Within DFT (r2SCAN), BaGa2O4 (barium gallium oxide) (Fd-3m, No. 227) is found to have a heat of formation of -2.1 eV atom⁻¹.
ScFeSi (scandium iron silicide) (I4/mmm, No. 139) was studied in MACE-MPA-0 (machine-learned potential), where its heat of formation equals -0.6 eV atom⁻¹.
the Ca-Rh-Cu compound Ca3RhCu (Pmmn, No. 59) was studied in r²SCAN+SOC, where its heat of formation equals -0.2 eV atom⁻¹.
the Sr-Ca-Zn compound SrCa2Zn3 (P4/mmm, No. 123) was studied in DFT (r2SCAN), where its heat of formation equals -0.2 eV atom⁻¹.